Calculated properties

According to PET-OMat-S (machine-learned potential), a neutral Zn vacancy (site 2 of 6) in Zn6S5Se (space group Pm) (24-atom cell, from the pure elements) has a formation energy E_f of 3.72 eV.